Simulation summary

Q: What does PET-OMat-S (machine-learned potential) give for CuRuMoNi [F-43m]?
A: The formation energy is 0.16 eV/atom.

Task: estimate the LDA result for W$_3$Mo$_5$ [No. 35] (remark: doubtful: it includes the strain energy of another functional's geometry).
Answer: formation energy 0.03 eV/atom

Q: What does PET-OMAD-S (machine-learned potential) give for LiPb$_2$C$_4$ [No. 38]?
A: The formation energy is 0.76 eV/atom.

Task: estimate the MACE-MPA-0 (machine-learned potential) result for AuAg$_7$InBi [No. 6].
Answer: formation energy 0.03 eV/atom